DFT results

Q: What does DD-PBE0 on HSE06 geometries give for interstitial Zr in diamond cubic Si in Fd-3m (charge +2, spin 1, about C3v symmetry, nucleus: Si with 4 Si at 2.33 to 2.36 Å, 4.85 Å from the atom with the most spin, mean of 3 alike) (remark: the isotropic part lacks core polarization)?
A: The Si-29 contact hyperfine constant is -10.3 MHz and the anisotropic ²⁹Si hyperfine constant b (A∥ = a + 2b) is -0.79 MHz.

Task: estimate the r2SCAN-D4//ωB97X-D3(BJ) result for the reactant complex of the gas-phase silylation IrCl3 + SiH4 → Ir(SiH3)Cl2 + HCl (triplet) (remark: not checked against measurements; strong spin-orbit coupling is left out).
Answer: enthalpy relative to the separated reactants at 298 K -125.8 kJ/mol

Q: What does transition-state theory on HSE06-D3(BJ)//r2SCAN+rVV10 give for the reaction SiMe3(NMe2) → SiMe3* + NMe2* (opening one of the surface's Si-O bonds; SiMe3(NMe2) = (dimethylamino)trimethylsilane) on a-SiO2 with 4.1 F/nm² (surface cell area 1.45 nm², p = 10 Pa) (remark: r2SCAN+rVV10 missed its lab check on sticking probabilities; an unconfirmed saddle; one patch of a glass that a learned potential made; the slab has a lower form; with estimated vibrations)?
A: The Arrhenius activation energy referenced to the adsorbed state at 250 °C is 1.17 eV, the log10 of the rate constant from the adsorbed state in s⁻¹ at 250 °C is -0.8, the log10 of the back-reaction rate constant in s⁻¹ at 250 °C is -4.8 and the log10 of the fraction of impinging molecules that react at 250 °C is -12.6.

Task: estimate the ωB97M-V/SMD//B3LYP-D4 with no outer waters result for [Cu(C5H7NO4)(H2O)]⁻ dissolved in water (distorted T-shaped, singlet, ligand bound by 1 amine N and 1 carboxyl O; ligand, in any protonation state: L-glutamate).
Answer: highest occupied orbital eigenvalue εH -8.333 eV, E_LUMO (possibly a diffuse state) 0.737 eV, continuum solvation free energy ΔG_solv -322.5 kJ/mol and μ (center-of-mass origin) 9.39 D

Q: What does PBE0-D3(BJ)//ωB97X-D3(BJ) give for electron-impact ion-pair formation from gas-phase CoOBr giving CoBr⁺ and O⁻ (remark: not checked against measurements)?
A: The 0 K thermochemical threshold energy is 11.17 eV.

Q: What does r2SCAN+rVV10 give for magnesium- and molybdenum-codoped wurtzite AlN, with 25% and 8.33% of cation sites occupied, respectively (stress-free, one Al32Mg12Mo4N48 SQS, homogeneous ferroelectric reversal along the path through the layered-hexagonal nonpolar reference) (remark: an electronic state is unsure)?
A: The volume per cation at the transition state is 21.22 Å3 and the c/a ratio in the transition-state geometry is 1.310.

Q: What does r2SCAN-D4//ωB97X-D3(BJ) give for the gas-phase insertion reaction of SiH2 with MoOCl3 giving MoO(SiH2Cl)Cl2 (remark: the same calculation in ωB97M-V missed its lab check on transition metals' reaction enthalpies)?
A: The 298 K reaction enthalpy is -267.4 kJ/mol.

Task: estimate the ωB97M-V//r2SCAN+rVV10 result for hydroxylated α-Al2O3(0001) (15.3 bridging OH per nm²) with adsorbed NO2 (molecular adsorption, coverage 0.73 nm⁻²) (remark: not checked against measurements).
Answer: binding energy to the surface (negative if bound) -0.31 eV

Q: What does DFT (r2SCAN) give for a Zn atom (neighbours O at 1.92, 1.93, 1.99 and 2.01 Å; nearest metal Zn at 3.00 Å; 4.71 Å from the defect) at an O vacancy holding one H (charge 0; as H on metal; the missing O was bonded to 3 In and 1 Ga; nearest metals Ga at 1.9 Å, In at 2.3 Å, In at 2.5 Å, In at 2.8 Å and In at 2.9 Å) in amorphous InGaZnO4 of low density (5.53 g/cm³) (remark: not checked against measurements; a learned potential made the glass; the isotropic part lacks core polarization; this form is never the stable one in HSE06)?
A: The zinc-67 isotropic hyperfine constant is -6.1 MHz, the ⁶⁷Zn hyperfine coupling Axx (smallest-magnitude principal value) is -5.8 MHz, the principal ⁶⁷Zn hyperfine coupling constant of intermediate magnitude is -6.0 MHz and the largest-magnitude principal value of the ⁶⁷Zn hyperfine tensor is -6.6 MHz.

Q: What does rev-vdW-DF2 give for a parallel bilayer of ZrS2 on GaSe midway between AbbA BcA and AbbA CaB stacking (sites lettered from the bottom, anions in capitals, strained to a common lattice) (remark: not checked against measurements)?
A: The potential step (top vacuum minus bottom vacuum) is -68.2 mV.

Task: estimate the r2SCAN+rVV10 result for the reaction [C2H3O2]* + Ru(tmm)(CO)3 → [C2H3O2]Ru(tmm)(CO)2* + CO (Ru(tmm)(CO)3 = tricarbonyl(trimethylenemethane)ruthenium) at a full inhibitor layer of acetic acid (bound by AcOH + OH* → C2H3O2* + H2O; 4.5 per nm²), less one molecule per cell, on m-ZrO2(-111) hydroxylated with 4.5 bridging OH nm⁻² (simulation cell cross-section 1.33 nm²) (remark: not checked against measurements).
Answer: energy change of reaction from isolated reactants to adsorbed products 0.28 eV and reaction energy including product desorption, relative to the separated reactants 0.90 eV

Q: What does DFT (r2SCAN) give for an O atom (neighbours Ga at 1.88 Å (which has 4 O), In at 2.19 Å (6 O), In at 2.21 Å (5 O), In at 2.43 Å (5 O); 3.59 Å from the defect) at interstitial H (charge -1; as H on metal; nearest metals In at 1.9 Å, In at 2.2 Å, In at 2.5 Å, In at 3.4 Å and In at 3.6 Å) in amorphous multicomponent oxide with In, Ga and Zn cations in a mole ratio of 10:1:1 (remark: not checked against measurements; a learned potential made the glass; usually not the lowest form at this charge; includes a lasting rearrangement of the glass; without the cell's charged background, about 0.2 eV higher per unit of positive charge; with the core hole its sign may differ)?
A: The O 1s XPS binding energy shift (initial-state approximation) referenced to the mean of all O sites in the defect-free film is -0.12 eV and the change in the atom's initial-state O 1s binding energy on introducing the defect is -0.55 eV.